DFT results

A sheet of Br₄ClGe₄N was studied in DFT-PBE (remark: doubtful), where its ionization potential equals 5.54 eV.
Within DFT-PBEsol, a sheet of Ga2TeSe (remark: doubtful) is found to have an ionization potential of 5.61 eV.
Within PBE+U, a sheet of FeGaO2I2 (remark: doubtful) is found to have an ionization potential of 5.22 eV.
A sheet of SnS2 (+3% biaxial strain in its plane) was studied in PW91, where its ionization potential equals 6.95 eV.